At the transition-state theory on rev-vdW-DF2//r2SCAN+rVV10 (no better than guessing on published processes) level, the initial uptake of tricarbonyl(trimethylenemethane)ruthenium after the inhibitor butanal (100 Pa; a full layer wherever it stays) on bare Ru(0001) versus amorphous HfO2 with 6.7 OH per nm² (precursor at 10 Pa) (remark: this method missed its lab check on sticking probabilities; first steps on ideal surfaces, not a film's selectivity; one patch of a glass that a learned potential made; the limits are for a further step that takes 1 s or no time; this approach missed its lab check on selectivity; uptake on HfO2 is rough; uptake on Ru(0001) may be too high) shows a lower limit of log_10[R_uptake(Ru(0001))/R_uptake(HfO2)] at 150 °C of 0.1, a lower limit of log_10[R_uptake(Ru(0001))/R_uptake(HfO2)] at 250 °C of 0.2, a lower limit of log_10[R_uptake(Ru(0001))/R_uptake(HfO2)] at 350 °C of 0.2, an upper bound of log_10(r_Ru(0001)/r_HfO2), r = uptake rate, at 150 °C of 2.6, an upper bound of log_10(r_Ru(0001)/r_HfO2), r = uptake rate, at 250 °C of 2.6 and an upper bound of log_10(r_Ru(0001)/r_HfO2), r = uptake rate, at 350 °C of 2.0.